Calculated properties

1. Ga3TeSe2, sheet: PBE conduction band minimum below the vacuum level 3.94 eV
2. BN (boron nitride) (Fmm2), two-dimensional (2D) nanosheet, 5-layer slab: rev-vdW-DF2 (remark: doubtful) conduction band minimum below the vacuum level 2.27 eV; vs experiment: BN (cubic, F-43m): electron affinity -0.3 eV
3. WSSe (P3m1), sheet, 2 layers: vdW-DF-cx (remark: doubtful) conduction band minimum below the vacuum level 4.58 eV
4. Sn7S2Se5 (C2/m), (110) surface, 8.1 Å film: vdW-DF conduction band minimum below the vacuum level 3.90 eV
5. Al2CO (aluminum monoxycarbide) (P-6m2), (11-20) facet, 5.1-Å-thick slab: LDA conduction band minimum below the vacuum level 3.26 eV
6. GaAl2P3 (gallium aluminum phosphide) (P3m1), (11-20) facet, 5.8-Å-thick slab: PBE0@PBE conduction band minimum below the vacuum level 4.65 eV
7. hexagonal gallium telluride, two-dimensional (2D) nanosheet, 3-layer slab: PBE conduction band minimum below the vacuum level 3.91 eV
8. 3R-molybdenum diselenide (R3m), two-dimensional (2D) nanosheet, 2-layer slab: PBE+D3(BJ) (remark: doubtful) conduction band minimum below the vacuum level 3.95 eV
9. SbInSeTe2 (R3m), sheet, 1 layer: PBE+D3(BJ) (remark: doubtful) conduction band minimum below the vacuum level 4.27 eV
10. baddeleyite (zirconium dioxide), (010) facet, 5.2-Å-thick slab: PBE conduction band minimum below the vacuum level 1.74 eV; vs experiment: ZrO2 (phase not stated): electron affinity 2.4 eV
11. BaPbSSe(11-20) surface (R3m), 4.5-Å-thick slab: WC conduction band minimum below the vacuum level 1.62 eV
12. zinc-blende iron mononitride(110) surface, 6.0-Å-thick slab: WC conduction band minimum below the vacuum level 5.02 eV
13. Al2TeSe (R3m), sheet, 1 layer: r2SCAN+rVV10 (remark: doubtful) conduction band minimum below the vacuum level 3.60 eV
14. In2SeS (P-3m1), sheet, 3 layers: rSCAN (remark: doubtful) conduction band minimum below the vacuum level 4.57 eV
15. Cd3SeTe2 (Imm2), (010) surface, 13.5 Å film: PBEsol+D3(BJ) conduction band minimum below the vacuum level 4.28 eV
16. HgAs2O6(11-20) surface (P-31m), 5.0-Å-thick slab: HSE06@PBE conduction band minimum below the vacuum level 4.38 eV
17. BeO (P42/mnm), (001) surface, 8.1 Å film: WC conduction band minimum below the vacuum level 0.77 eV; vs experiment: BeO (P63mc): electron affinity 1.5 eV
18. ordered Cd0.5Zn0.5Te(11-20) surface (R3m), 6.6-Å-thick slab: PBEsol conduction band minimum below the vacuum level 3.70 eV
19. Sn2ZnO3 (C2/m), (100) surface, 4.4 Å film: HSE06@PBE conduction band minimum below the vacuum level 3.63 eV
20. V2O5 (vanadium(V) oxide), slab cut parallel to the (010) plane, thickness ≈ 12 Å: HSE06 conduction band minimum below the vacuum level 5.06 eV
21. alpha-cesium chloride(110) surface (Pm-3m), 11.2-Å-thick slab: r²SCAN conduction band minimum below the vacuum level 0.53 eV
22. PbSnO2 (lead tin oxide) (P4mm), two-dimensional (2D) nanosheet, 2-layer slab: LDA (remark: doubtful) conduction band minimum below the vacuum level 2.38 eV
23. α-cristobalite SiO2 (P43212), (001) surface, 5.3 Å film: LDA conduction band minimum below the vacuum level 4.61 eV; vs experiment: SiO2 (phase not stated): electron affinity 0.9 eV
24. ordered CdSe0.5Te0.5(11-20) surface (P3m1), 13.3-Å-thick slab: LDA conduction band minimum below the vacuum level 4.35 eV